DFT results

compound & system & method & remark & result \\
\hline
heavily sulfur-doped β-Ga2O3 (C2/m) with dopants occupying 2.78% of the oxygen sites (1.6×10²¹ atoms/cm³) & periodic array of neutral dopants, site beside 3 Ga (1 of them tetrahedral), at the undoped r2SCAN lattice, no spin-orbit coupling & HSE06 on r2SCAN geometries & not checked against measurements; the valence band edge is ill-defined & theoretical mean energy of the second-lowest impurity band in the gap (above the valence band edge) 0.54 eV; theoretical bottom of the second-lowest impurity band in the gap (above the valence band edge) 0.33 eV; theoretical top of the second-lowest impurity band in the gap (above the valence band edge) 0.69 eV; filling of the second-lowest impurity band in the gap 100 %; share on S of the second-lowest impurity band in the gap 36 %; share on S's neighbors of the second-lowest impurity band in the gap 8 % \\
4H-SiC (P63mc) with Te on 2.78% of the C sites (1.3×10²¹ cm⁻³) & periodic array of neutral dopants, site beside 4 Si (hexagonal), at the undoped r2SCAN lattice, site symmetry m, no spin-orbit coupling & TASK on r2SCAN geometries & not checked against measurements; another form is close in energy, and other methods may prefer it; the valence band edge is ill-defined & theoretical mean energy of the second-lowest impurity band in the gap (above the valence band edge) 2.10 eV; theoretical bottom of the second-lowest impurity band in the gap (above the valence band edge) 1.82 eV; theoretical top of the second-lowest impurity band in the gap (above the valence band edge) 2.35 eV; filling of the second-lowest impurity band in the gap 100 %; share on Te of the second-lowest impurity band in the gap 6 %; share on Te's neighbors of the second-lowest impurity band in the gap 23 % \\
4H-SiC (P63mc) with Te on 6.25% of the C sites (3.0×10²¹ cm⁻³) & periodic array of neutral dopants, site beside 4 Si (hexagonal), at the undoped r2SCAN lattice, site symmetry 3m, no spin-orbit coupling & r2SCAN meta-GGA & not checked against measurements; another form is close in energy, and other methods may prefer it; the valence band edge is ill-defined & theoretical mean energy of the second-lowest impurity band in the gap (above the valence band edge) 1.17 eV; theoretical bottom of the second-lowest impurity band in the gap (above the valence band edge) 0.83 eV; theoretical top of the second-lowest impurity band in the gap (above the valence band edge) 1.63 eV; filling of the second-lowest impurity band in the gap 100 %; share on Te of the second-lowest impurity band in the gap 20 %; share on Te's neighbors of the second-lowest impurity band in the gap 29 % \\
4H-SiC (P63mc) with Sb on 2.78% of the C sites (1.3×10²¹ cm⁻³) & periodic array of neutral dopants, site beside 4 Si (hexagonal), at the undoped r2SCAN lattice, site symmetry 3m, no spin-orbit coupling & LAK on r2SCAN geometries & not checked against measurements; another form is close in energy, and other methods may prefer it; the valence band edge is ill-defined & theoretical mean energy of the second-lowest impurity band in the gap (above the valence band edge) 0.42 eV; theoretical bottom of the second-lowest impurity band in the gap (above the valence band edge) 0.060 eV; theoretical top of the second-lowest impurity band in the gap (above the valence band edge) 0.70 eV; filling of the second-lowest impurity band in the gap 100 %; share on Sb of the second-lowest impurity band in the gap 33 %; share on Sb's neighbors of the second-lowest impurity band in the gap 13 % \\
zinc-blende SiC (3C, F-43m) with 3.12% Sn substitution on the C sublattice (1.5×10²¹ dopants/cm³) & periodic neutral impurities, r2SCAN lattice of the undoped host, spin-orbit coupling neglected & r2SCAN meta-GGA & not checked against measurements; the valence band edge is ill-defined & theoretical mean energy of the second-lowest impurity band in the gap (above the valence band edge) 0.83 eV; theoretical bottom of the second-lowest impurity band in the gap (above the valence band edge) 0.69 eV; theoretical top of the second-lowest impurity band in the gap (above the valence band edge) 1.03 eV; filling of the second-lowest impurity band in the gap 100 %; share on Sn of the second-lowest impurity band in the gap 32 %; share on Sn's neighbors of the second-lowest impurity band in the gap 19 % \\
Ge-substituted 4H-SiC (P63mc, 6.25% of C atoms replaced, dopant density 3.0×10²¹ cm⁻³) & periodic supercell, dopant charge state q = 0, h site next to 4 Si, undoped r2SCAN cell parameters, site point group 3m, SOC not included & LAK on r2SCAN geometries & not checked against measurements; another form is close in energy, and other methods may prefer it; the valence band edge is ill-defined & theoretical mean energy of the second-lowest impurity band in the gap (above the valence band edge) 0.82 eV; theoretical bottom of the second-lowest impurity band in the gap (above the valence band edge) -0.12 eV; theoretical top of the second-lowest impurity band in the gap (above the valence band edge) 1.56 eV; filling of the second-lowest impurity band in the gap 100 %; share on Ge of the second-lowest impurity band in the gap 35 %; share on Ge's neighbors of the second-lowest impurity band in the gap 28 % \\
4H-SiC (P63mc) with Sn on 6.25% of the C sites (3.0×10²¹ cm⁻³) & periodic array of neutral dopants, site beside 4 Si (hexagonal), at the undoped r2SCAN lattice, site symmetry 3m, no spin-orbit coupling & r2SCAN meta-GGA & not checked against measurements; another form is close in energy, and other methods may prefer it; the doped cell is a semimetal & theoretical mean energy of the second-lowest impurity band in the gap (above the valence band edge) 1.96 eV; theoretical bottom of the second-lowest impurity band in the gap (above the valence band edge) 1.26 eV; theoretical top of the second-lowest impurity band in the gap (above the valence band edge) 3.03 eV; filling of the second-lowest impurity band in the gap 83 %; share on Sn of the second-lowest impurity band in the gap 33 %; share on Sn's neighbors of the second-lowest impurity band in the gap 24 % \\
InGaZnO4 (R3m) with Se on 6.25% of the O sites (3.1×10²¹ cm⁻³) & crystal with Ga and Zn in separate layers, periodic array of neutral dopants, site beside 1 Ga and 3 Zn, at the undoped r2SCAN lattice, site symmetry 3m, no spin-orbit coupling & TASK on r2SCAN geometries & not checked against measurements; another form is close in energy, and other methods may prefer it; the valence band edge is ill-defined & theoretical mean energy of the second-lowest impurity band in the gap (above the valence band edge) 0.44 eV; theoretical bottom of the second-lowest impurity band in the gap (above the valence band edge) 0.18 eV; theoretical top of the second-lowest impurity band in the gap (above the valence band edge) 0.65 eV; filling of the second-lowest impurity band in the gap 100 %; share on Se of the second-lowest impurity band in the gap 33 %; share on Se's neighbors of the second-lowest impurity band in the gap 27 % \\
P63mc phase of ZnO incorporating 2.6×10²¹ Se atoms per cm³ in place of 6.25% of its O atoms & periodic neutral impurities, r2SCAN lattice of the undoped host, spin-orbit coupling neglected & r2SCAN meta-GGA & not checked against measurements; the valence band edge is ill-defined & theoretical mean energy of the second-lowest impurity band in the gap (above the valence band edge) 0.35 eV; theoretical bottom of the second-lowest impurity band in the gap (above the valence band edge) -0.040 eV; theoretical top of the second-lowest impurity band in the gap (above the valence band edge) 0.66 eV; filling of the second-lowest impurity band in the gap 100 %; share on Se of the second-lowest impurity band in the gap 31 %; share on Se's neighbors of the second-lowest impurity band in the gap 25 % \\